C on Si's site near the interface of nitrided SiO2 on the polar faces of 4H-SiC, 1.1 Å into the 4H-SiC from interface 2, the C face, (000-1), of 4H-SiC against nitrided SiO2, at a site bonded to 2 C + 2 N by hybrid DFT (HSE06) (remark: one site in one model; one charge is only metastable; its depth differs with its charge; this method missed its lab check; includes rebonding) → ε_vert(-4 → -3) − E_VBM of 4H-SiC 2.95 eV, E(q = -3, geometry of q = -4) − E(q = -3, relaxed geometry) 0.94 eV, mass-weighted distortion ΔQ (-3/-4) 1.6 amu^½ Å